Computed values

| Crystal | Symmetry | Case | Functional | Remark | Result |
|---|---|---|---|---|---|
| W3Cr | Fm-3m | - | vdW-DF-cx | - | DOS within ~0.2 eV of EF 0.515 states/eV per atom; average band velocity magnitude at EF 4.262 10⁵ m/s |
| Cu4Al | - | (110)-oriented slab, approximately 12 Å thick, {210} in cubic notation, with iridium replacing the outermost copper | PBEsol | - | DOS within ~0.2 eV of EF 0.478 states/eV per atom |
| VMn2Co | Fm-3m, #225 | - | PBEsol | doubtful | DOS within ~0.2 eV of EF 1.054 states/eV per atom; average band velocity magnitude at EF 1.971 10⁵ m/s; spin polarization around the Fermi energy 46.16 %; G_Hill 97.67 GPa; Hill-averaged Young's modulus 250.9 GPa; single-crystal elastic constant C11 296.0 GPa |
| La5ScZn4 | - | (110) film, about 8 Å thick, with Cd for the outermost Zn | PBEsol | - | DOS within ~0.2 eV of EF 1.210 states/eV per atom |
| V8AlGe2(001) surface | C2/m, #12 | 16.8 Å thick film | r2SCAN | - | DOS within ~0.2 eV of EF 0.843 states/eV per atom |
| TaO2(001) surface | P21/c, #14 | 7.6 Å thick film | r2SCAN | - | DOS within ~0.2 eV of EF 0.338 states/eV per atom |
| HfSb2(010) surface | Pnnm, #58 | 3.7 Å thick film | rev-vdW-DF2 | - | DOS within ~0.2 eV of EF 0.849 states/eV per atom |
| PtZn3(100) surface | I4/mmm, #139 | 7.6 Å thick film | PBEsol | - | DOS within ~0.2 eV of EF 0.342 states/eV per atom |